Relaxed structures from a DFT study of MoCp(CO)2(NO) adsorbed on Mo(110) precovered with 6.8 O per nm²

They can include metastable forms and reference structures, such as a clean host or a free molecule. Learned potentials proposed many of the starting structures, and made any amorphous part.

A slab (C7H5Mo101NO15), relaxed in rev-vdW-DF2 with the first 50 atoms held:
129
Lattice="13.6343 0 0 -4.5448 12.8545 0 0 0 25" pbc="T T F"
Mo 0 0 6
Mo 2.727 0 6
Mo 5.454 0 6
Mo 8.181 0 6
Mo 10.907 0 6
Mo -0.909 2.571 6
Mo 1.818 2.571 6
Mo 4.545 2.571 6
Mo 7.272 2.571 6
Mo 9.998 2.571 6
Mo -1.818 5.142 6
Mo 0.909 5.142 6
Mo 3.636 5.142 6
Mo 6.363 5.142 6
Mo 9.089 5.142 6
Mo -2.727 7.713 6
Mo 0 7.713 6
Mo 2.727 7.713 6
Mo 5.454 7.713 6
Mo 8.181 7.713 6
Mo -3.636 10.284 6
Mo -0.909 10.284 6
Mo 1.818 10.284 6
Mo 4.545 10.284 6
Mo 7.272 10.284 6
Mo 0.909 1.286 8.226
Mo 3.636 1.286 8.226
Mo 6.363 1.286 8.226
Mo 9.089 1.286 8.226
Mo 11.816 1.286 8.226
Mo 0 3.856 8.226
Mo 2.727 3.856 8.226
Mo 5.454 3.856 8.226
Mo 8.181 3.856 8.226
Mo 10.907 3.856 8.226
Mo -0.909 6.427 8.226
Mo 1.818 6.427 8.226
Mo 4.545 6.427 8.226
Mo 7.272 6.427 8.226
Mo 9.999 6.427 8.226
Mo -1.818 8.998 8.226
Mo 0.909 8.998 8.226
Mo 3.636 8.998 8.226
Mo 6.363 8.998 8.226
Mo 9.089 8.998 8.226
Mo -2.727 11.569 8.226
Mo 0 11.569 8.226
Mo 2.727 11.569 8.226
Mo 5.454 11.569 8.226
Mo 8.181 11.569 8.226
Mo 5.471 0.026 10.422
Mo 1.87 2.537 10.433
Mo -0.88 2.555 10.441
Mo 7.261 2.617 10.427
Mo -0.029 7.704 10.435
Mo 10.891 7.689 10.424
Mo -0.931 10.255 10.428
Mo 4.555 10.288 10.449
Mo 9.995 10.287 10.431
Mo 2.734 0.002 10.511
Mo 8.178 0.016 10.451
Mo 10.913 0.011 10.504
Mo 4.567 2.569 10.507
Mo 9.979 2.583 10.451
Mo 0.894 5.136 10.455
Mo 3.641 5.124 10.453
Mo 9.11 5.148 10.456
Mo 11.805 5.118 10.452
Mo 6.366 5.153 10.457
Mo 2.71 7.705 10.471
Mo 5.458 7.692 10.46
Mo 8.164 7.72 10.495
Mo 1.811 10.299 10.487
Mo 7.266 10.291 10.472
Mo -4.51 12.851 10.487
Mo 9.074 1.316 12.563
Mo 0.079 3.783 12.559
Mo 11.002 3.84 12.648
Mo 5.537 3.879 12.647
Mo 1.803 6.422 12.569
Mo 9.998 6.429 12.647
Mo 9.105 8.943 12.643
Mo -1.91 8.962 12.56
Mo 3.635 9.007 12.558
Mo 0.001 11.529 12.558
Mo 6.413 1.227 12.658
Mo 0.915 1.274 12.694
Mo 11.793 1.283 12.663
Mo 2.719 3.886 12.663
Mo 8.257 3.9 12.737
Mo 7.233 6.444 12.651
Mo -0.927 6.466 12.693
Mo 8.305 11.47 12.679
Mo 2.732 11.551 12.733
Mo 5.409 11.626 12.685
Mo 4.56 6.402 12.763
Mo 0.847 8.927 12.799
Mo 6.315 9.087 12.761
Mo -2.728 11.488 12.794
Mo 3.66 1.339 12.882
O 13.123 0.33 13.83
O 10.324 0.43 13.835
O 6.934 2.901 13.812
O -1.174 4.735 13.803
O 9.677 4.81 13.841
O 3.112 5.54 13.835
O 8.659 7.385 13.835
O 2.241 0.291 13.92
O 4.084 3.054 13.854
O 0.527 7.214 13.918
O 5.913 7.439 13.852
O 6.773 10.679 13.865
N -0.503 10.094 14.004
C 1.191 12.531 14.149
C 2.57 9.699 14.327
O -1.923 10.098 14.329
O 5.27 0.903 14.415
O 3.554 8.967 14.696
Mo 1.054 10.773 15.058
H -0.924 12.102 16.922
H 6.151 0.189 16.995
H -0.811 9.4 17.004
C -0.021 11.501 17.008
C 1.317 11.996 17.035
H 1.792 8.671 17.124
C 1.41 9.689 17.116
C 0.041 10.075 17.052
C 2.201 10.878 17.101
H 3.288 10.917 17.111

A slab (C7H5Mo101NO15), relaxed in rev-vdW-DF2 with the first 50 atoms held:
129
Lattice="13.6343 0 0 -4.5448 12.8545 0 0 0 25" pbc="T T F"
Mo 0 0 6
Mo 2.727 0 6
Mo 5.454 0 6
Mo 8.181 0 6
Mo 10.907 0 6
Mo -0.909 2.571 6
Mo 1.818 2.571 6
Mo 4.545 2.571 6
Mo 7.272 2.571 6
Mo 9.998 2.571 6
Mo -1.818 5.142 6
Mo 0.909 5.142 6
Mo 3.636 5.142 6
Mo 6.363 5.142 6
Mo 9.089 5.142 6
Mo -2.727 7.713 6
Mo 0 7.713 6
Mo 2.727 7.713 6
Mo 5.454 7.713 6
Mo 8.181 7.713 6
Mo -3.636 10.284 6
Mo -0.909 10.284 6
Mo 1.818 10.284 6
Mo 4.545 10.284 6
Mo 7.272 10.284 6
Mo 0.909 1.286 8.226
Mo 3.636 1.286 8.226
Mo 6.363 1.286 8.226
Mo 9.089 1.286 8.226
Mo 11.816 1.286 8.226
Mo 0 3.856 8.226
Mo 2.727 3.856 8.226
Mo 5.454 3.856 8.226
Mo 8.181 3.856 8.226
Mo 10.907 3.856 8.226
Mo -0.909 6.427 8.226
Mo 1.818 6.427 8.226
Mo 4.545 6.427 8.226
Mo 7.272 6.427 8.226
Mo 9.999 6.427 8.226
Mo -1.818 8.998 8.226
Mo 0.909 8.998 8.226
Mo 3.636 8.998 8.226
Mo 6.363 8.998 8.226
Mo 9.089 8.998 8.226
Mo -2.727 11.569 8.226
Mo 0 11.569 8.226
Mo 2.727 11.569 8.226
Mo 5.454 11.569 8.226
Mo 8.181 11.569 8.226
Mo 5.473 0.037 10.412
Mo 4.56 2.578 10.431
Mo 7.318 2.595 10.42
Mo 9.095 5.136 10.446
Mo 6.326 5.178 10.433
Mo 10.896 7.664 10.433
Mo -0.938 10.249 10.414
Mo 9.992 10.28 10.418
Mo -0.003 0.007 10.459
Mo 2.71 0.014 10.503
Mo 8.191 0.006 10.462
Mo 10.9 0.002 10.489
Mo 1.815 2.572 10.466
Mo 10.018 2.558 10.477
Mo 12.711 2.579 10.452
Mo -1.795 5.115 10.466
Mo 0.91 5.144 10.493
Mo 3.616 5.145 10.457
Mo 0.004 7.701 10.459
Mo 2.696 7.736 10.472
Mo 5.422 7.735 10.469
Mo 8.142 7.727 10.478
Mo 1.782 10.31 10.478
Mo 4.503 10.309 10.463
Mo 7.271 10.294 10.47
Mo 5.518 3.898 12.54
Mo -1.908 9.021 12.548
Mo -0.042 11.568 12.549
Mo 0.953 1.255 12.582
Mo 6.301 1.347 12.572
Mo 8.135 3.919 12.564
Mo 9.999 6.406 12.585
Mo 9.075 8.936 12.636
Mo 3.573 9.043 12.597
Mo 2.832 3.837 12.664
Mo 10.902 3.858 12.703
Mo 1.769 6.448 12.663
Mo 7.302 6.423 12.675
Mo -0.976 6.499 12.712
Mo 4.532 6.488 12.721
Mo 6.221 9.063 12.706
Mo 8.226 11.47 12.665
Mo 5.431 11.619 12.652
Mo 11.897 1.23 12.754
Mo 3.644 1.346 12.763
Mo 8.963 1.343 12.753
Mo 0.087 3.792 12.763
Mo 0.828 8.997 12.826
Mo -2.817 11.52 12.754
Mo 2.687 11.679 12.821
O 9.391 2.979 13.845
O 1.468 4.763 13.835
O 4.251 4.777 13.828
O 8.726 7.311 13.837
O 7.741 9.869 13.838
O 6.895 12.474 13.835
O 2.211 0.34 13.874
O 12.292 2.874 13.858
O 11.3 5.533 13.866
O 0.464 7.303 13.937
O 5.959 7.374 13.857
O 4.191 12.564 13.925
N -0.565 10.165 14.027
C 1.059 12.681 14.111
O -1.987 10.146 14.318
O 5.198 1.095 14.376
C 2.503 9.855 14.351
O 3.486 9.141 14.751
Mo 0.958 10.923 15.066
H 6.412 0.278 16.931
H -0.777 12.565 16.923
C 0.031 11.842 17.008
C 1.428 12.14 17.003
C 1.189 9.847 17.14
H -1.053 9.88 17.071
C -0.112 10.425 17.089
H 3.224 10.792 17.068
C 2.143 10.909 17.082
H 1.422 8.785 17.169

A slab (C7H5Mo101NO15), relaxed in rev-vdW-DF2 with the first 50 atoms held:
129
Lattice="13.6343 0 0 -4.5448 12.8545 0 0 0 25" pbc="T T F"
Mo 0 0 6
Mo 2.727 0 6
Mo 5.454 0 6
Mo 8.181 0 6
Mo 10.907 0 6
Mo -0.909 2.571 6
Mo 1.818 2.571 6
Mo 4.545 2.571 6
Mo 7.272 2.571 6
Mo 9.998 2.571 6
Mo -1.818 5.142 6
Mo 0.909 5.142 6
Mo 3.636 5.142 6
Mo 6.363 5.142 6
Mo 9.089 5.142 6
Mo -2.727 7.713 6
Mo 0 7.713 6
Mo 2.727 7.713 6
Mo 5.454 7.713 6
Mo 8.181 7.713 6
Mo -3.636 10.284 6
Mo -0.909 10.284 6
Mo 1.818 10.284 6
Mo 4.545 10.284 6
Mo 7.272 10.284 6
Mo 0.909 1.286 8.226
Mo 3.636 1.286 8.226
Mo 6.363 1.286 8.226
Mo 9.089 1.286 8.226
Mo 11.816 1.286 8.226
Mo 0 3.856 8.226
Mo 2.727 3.856 8.226
Mo 5.454 3.856 8.226
Mo 8.181 3.856 8.226
Mo 10.907 3.856 8.226
Mo -0.909 6.427 8.226
Mo 1.818 6.427 8.226
Mo 4.545 6.427 8.226
Mo 7.272 6.427 8.226
Mo 9.999 6.427 8.226
Mo -1.818 8.998 8.226
Mo 0.909 8.998 8.226
Mo 3.636 8.998 8.226
Mo 6.363 8.998 8.226
Mo 9.089 8.998 8.226
Mo -2.727 11.569 8.226
Mo 0 11.569 8.226
Mo 2.727 11.569 8.226
Mo 5.454 11.569 8.226
Mo 8.181 11.569 8.226
Mo 5.496 0.036 10.41
Mo 4.56 2.581 10.447
Mo 7.288 2.603 10.417
Mo -1.792 5.112 10.445
Mo 0.941 5.13 10.45
Mo 6.344 5.164 10.44
Mo 9.065 5.155 10.43
Mo 10.88 7.684 10.443
Mo -0.939 10.243 10.423
Mo 3.666 12.844 10.431
Mo 1.853 2.546 10.476
Mo -0.879 2.559 10.457
Mo 10.021 2.569 10.479
Mo 3.644 5.135 10.486
Mo -0.024 7.699 10.459
Mo 2.721 7.718 10.453
Mo 5.466 7.707 10.469
Mo 8.173 7.716 10.487
Mo 1.814 10.273 10.473
Mo 4.543 10.261 10.466
Mo 7.301 10.278 10.477
Mo 9.993 10.279 10.467
Mo -4.512 12.845 10.494
Mo -1.791 12.829 10.483
Mo 6.386 12.83 10.484
Mo 6.457 1.248 12.534
Mo 0.092 11.562 12.497
Mo 8.19 3.88 12.554
Mo -0.925 6.343 12.571
Mo 10.028 6.388 12.624
Mo 3.581 9.014 12.595
Mo 0.965 1.248 12.714
Mo 9.119 1.322 12.653
Mo 11.904 1.273 12.697
Mo 0.022 3.781 12.718
Mo 2.777 3.824 12.651
Mo 5.552 3.788 12.675
Mo 10.895 3.846 12.663
Mo 1.754 6.434 12.668
Mo 4.505 6.435 12.718
Mo -1.832 8.941 12.673
Mo 0.911 8.924 12.745
Mo 6.283 9.038 12.716
Mo 9.068 9.006 12.662
Mo 5.45 11.673 12.651
Mo 3.751 1.288 12.829
Mo 7.32 6.351 12.767
Mo -2.594 11.481 12.769
Mo 8.309 11.544 12.773
Mo 2.844 11.603 12.76
O 9.417 2.979 13.823
O 0.354 5.46 13.836
O 3.069 5.487 13.833
O -2.209 7.259 13.802
O 8.691 7.354 13.827
O 13.197 0.319 13.903
O 10.41 0.351 13.866
O 4.106 2.979 13.906
O 12.189 2.96 13.892
O 5.914 5.449 13.864
O 4.904 8.127 13.855
O 2.303 9.966 13.878
O 7.699 9.965 13.868
N 2.237 0.411 13.97
C 5.273 0.075 14.093
C -0.978 10.53 14.125
O 6.591 0.147 14.378
O -0.56 9.277 14.361
Mo -0.95 12.307 15.009
H 1.264 11.252 16.806
H 5.347 1.057 16.903
C 0.293 11.727 16.933
C 4.592 0.278 16.967
H -1.112 9.985 16.974
C -0.96 11.062 17.004
C 3.185 0.479 17.087
H 2.677 1.44 17.111
C -1.986 12.054 17.104
H -3.056 11.865 17.159

A slab (C7H5Mo101NO15), relaxed in rev-vdW-DF2 with the first 50 atoms held:
129
Lattice="13.6343 0 0 -4.5448 12.8545 0 0 0 25" pbc="T T F"
Mo 0 0 6
Mo 2.727 0 6
Mo 5.454 0 6
Mo 8.181 0 6
Mo 10.907 0 6
Mo -0.909 2.571 6
Mo 1.818 2.571 6
Mo 4.545 2.571 6
Mo 7.272 2.571 6
Mo 9.998 2.571 6
Mo -1.818 5.142 6
Mo 0.909 5.142 6
Mo 3.636 5.142 6
Mo 6.363 5.142 6
Mo 9.089 5.142 6
Mo -2.727 7.713 6
Mo 0 7.713 6
Mo 2.727 7.713 6
Mo 5.454 7.713 6
Mo 8.181 7.713 6
Mo -3.636 10.284 6
Mo -0.909 10.284 6
Mo 1.818 10.284 6
Mo 4.545 10.284 6
Mo 7.272 10.284 6
Mo 0.909 1.286 8.226
Mo 3.636 1.286 8.226
Mo 6.363 1.286 8.226
Mo 9.089 1.286 8.226
Mo 11.816 1.286 8.226
Mo 0 3.856 8.226
Mo 2.727 3.856 8.226
Mo 5.454 3.856 8.226
Mo 8.181 3.856 8.226
Mo 10.907 3.856 8.226
Mo -0.909 6.427 8.226
Mo 1.818 6.427 8.226
Mo 4.545 6.427 8.226
Mo 7.272 6.427 8.226
Mo 9.999 6.427 8.226
Mo -1.818 8.998 8.226
Mo 0.909 8.998 8.226
Mo 3.636 8.998 8.226
Mo 6.363 8.998 8.226
Mo 9.089 8.998 8.226
Mo -2.727 11.569 8.226
Mo 0 11.569 8.226
Mo 2.727 11.569 8.226
Mo 5.454 11.569 8.226
Mo 8.181 11.569 8.226
Mo 2.716 0.003 10.444
Mo 7.255 2.555 10.434
Mo 3.623 5.127 10.446
Mo -2.709 7.739 10.443
Mo 0.006 7.722 10.45
Mo 2.692 7.688 10.41
Mo -3.599 10.29 10.434
Mo -0.853 10.277 10.429
Mo 4.542 10.325 10.411
Mo 7.281 10.295 10.439
Mo 10.918 0.023 10.483
Mo 13.63 0.005 10.461
Mo 1.797 2.563 10.469
Mo 4.538 2.566 10.453
Mo 9.999 2.58 10.462
Mo 12.699 2.578 10.466
Mo 0.869 5.123 10.46
Mo 9.071 5.142 10.46
Mo 6.324 5.179 10.47
Mo 11.799 5.154 10.467
Mo 5.448 7.732 10.495
Mo 8.195 7.729 10.499
Mo 1.828 10.277 10.482
Mo 0.942 12.828 10.471
Mo 3.66 12.848 10.49
Mo 3.595 8.993 12.515
Mo 6.362 1.328 12.576
Mo 2.64 3.84 12.596
Mo 8.126 3.952 12.592
Mo -0.989 6.407 12.602
Mo 1.747 6.415 12.641
Mo -1.837 8.97 12.636
Mo -2.617 11.527 12.561
Mo 0.017 11.559 12.588
Mo 8.286 11.576 12.649
Mo 0.916 1.305 12.711
Mo 3.719 1.267 12.673
Mo 11.781 1.307 12.671
Mo 9.028 1.398 12.721
Mo -0.07 3.834 12.687
Mo 5.488 3.905 12.715
Mo 4.407 6.405 12.748
Mo 10.01 6.411 12.67
Mo 9.042 9.018 12.657
Mo 6.345 9.091 12.678
Mo 5.55 11.554 12.682
Mo 10.894 3.829 12.776
Mo 7.206 6.397 12.779
Mo 0.818 8.952 12.785
Mo 2.804 11.637 12.864
O 2.376 2.199 13.824
O 1.348 4.744 13.817
O 10.448 8.037 13.831
O -3.892 12.462 13.81
O 6.973 12.513 13.839
O 7.659 0.509 13.912
O 10.472 2.234 13.927
O 5.101 2.251 13.859
O -1.363 4.869 13.88
O 8.689 5.426 13.867
O 7.674 8.192 13.877
O 1.269 10.657 13.879
C 4.812 9.93 14.092
C 2.905 7.707 14.162
N 5.762 6.442 14.286
O 5.025 5.224 14.434
O 1.599 7.665 14.433
O 4.368 11.169 14.42
Mo 4.655 8.113 14.988
H 2.68 9.646 16.668
C 3.548 9.011 16.834
H 5.245 10.474 16.81
C 4.903 9.446 16.902
H 2.65 6.954 16.952
C 3.534 7.587 16.979
C 4.876 7.149 17.13
C 5.728 8.295 17.075
H 6.815 8.287 17.119
H 5.202 6.115 17.209
